compound & symmetry & case & functional & remark & vacuum work function [eV] \\
\hline
Ba$_3$Sr$_3$Mg$_2$ & Immm, #71 & (100) face, 8.9 Å thick & DFT (r2SCAN) & - & 2.5 \\
Be$_2$SnSiP$_4$ & I$\bar{4}$, #82 & (100) face, 7.8 Å thick & HISS & - & 5.2 \\
MgNi$_2$Ga & P4/mmm, #123 & (110) face, 8.3 Å thick & DFT (r2SCAN) & - & 4.3 \\
Y$_5$N & R$\bar{3}$m, #166 & (11$\bar{2}$0) face, 5.2 Å thick & v2-sregTM & - & 3.0 \\
Rh$_2$NiGe & Fm$\bar{3}$m, #225 & (110) face, 6.2 Å thick & hybrid DFT (HSE06) & - & 4.5 \\
Cu$_2$Al & P$\bar{3}$m1, #164 & (11$\bar{2}$0) face, 8.2 Å thick & hybrid DFT (HSE06) & - & 4.7 \\
Cu$_4$Si & I4/m, #87 & (110) face, 11.9 Å thick & rev-vdW-DF2 & - & 4.4 \\
LaAg$_5$Zn$_7$ & C2, #5 & (100) face, 4.6 Å thick & DFT (LDA) & - & 4.5 \\
LiCaCoH$_6$ & - & (110) film, thickness ≈ 9 Å, Br substituted for the outermost H & DFT (r2SCAN) & doubtful & 3.4 \\
BaSbAs & P3m1, #156 & (11$\bar{2}$0) face, 12.0 Å thick & hybrid DFT (HSE06) & - & 3.2 \\
ScHfAu$_4$ & C2/m, #12 & (010) face, 5.3 Å thick & DFT (PBEsol) & - & 4.2 \\
NbRu$_3$ & - & (0001) film, thickness ≈ 9 Å, Cu substituted for the outermost Ru & DFT (PBEsol) & - & 4.6 \\
CaCo$_2$Sn$_2$ & I4/mmm, #139 & (100) face, 4.2 Å thick & DFT (r2SCAN) & - & 4.0 \\
Sc$_6$In$_2$O & Fm$\bar{3}$m, #225 & (111) face, 10.3 Å thick & DFT (PBEsol) & - & 3.9 \\
YAl & Cmcm, #63 & (001) face, 8.8 Å thick & hybrid DFT (HSE06) & - & 3.5 \\
Zr$_2$PdSi$_2$ & Immm, #71 & (100) face, 7.6 Å thick & hybrid DFT (HSE06) & - & 3.7 \\
BaZnAl$_2$ & R$\bar{3}$m, #166 & (11$\bar{2}$0) face, 6.5 Å thick & DFT (PBEsol) & - & 3.3 \\
Pd3AuBi6Sb2 & R-3 & (0001) surface, 4.0 Å film & MS-B86bl & doubtful: the cells may differ in a second way, such as a distortion that only some of them made, so their differences needn't come from the stated change & 3.8 \\
BaRu2Ge2 & Fddd & (100) surface, 6.3 Å film & AM05 & - & 3.2 \\
Zr3TaSe7Te & Cm & sheet, 1 layer & r2SCAN+D3(BJ) & - & 5.1 \\
PtB & - & (11-20) film, thickness ≈ 9 Å, Ni substituted for the outermost Pt & hybrid DFT (HSE06) & - & 4.8 \\
NbW$_8$ & I4/mmm, #139 & (100) face, 9.5 Å thick & hybrid DFT (HSE06) & - & 4.3 \\
La$_5$FeAg$_2$ & Pbam, #55 & (010) face, 6.1 Å thick & AM05 & - & 2.5 \\
Hf$_4$GeC$_2$Bi & P$\bar{6}$m2, #187 & (11$\bar{2}$0) face, 5.0 Å thick & AM05 & - & 3.3 \\
CaLaPd$_4$Ga$_2$ & - & (11-20) film, thickness ≈ 9 Å, Ba substituted for the outermost Ca & DFT (r2SCAN) & - & 2.9 \\
IrSnSe4 & C2/m & sheet, 2 layers & rVV10 & - & 5.8 \\
SrInP & - & (100) film, ~7 Å thick, indexed on the ordered crystal's axes, outermost Sr replaced by Ba & DFT (PBEsol) & - & 3.3 \\
TeSe & P2$_1$2$_1$2$_1$, #19 & (010) face, 9.9 Å thick & DFT (PBEsol) & doubtful & 4.8 \\
TaPt2 & Cmcm & (001) surface, 11.8 Å film & DFT (r2SCAN) & - & 5.0 \\
TiAgIn & P6$_3$/mmc, #194 & (11$\bar{2}$0) face, 7.0 Å thick & r2SCAN+D3(BJ) & - & 4.5 \\
SrTl & - & (110) film, thickness ≈ 8 Å, Ba substituted for the outermost Sr & hybrid DFT (HSE06) & - & 2.9 \\
Ti$_2$MoAl$_3$ & Cmmm, #65 & (100) face, 6.1 Å thick & HSE12 & - & 4.3 \\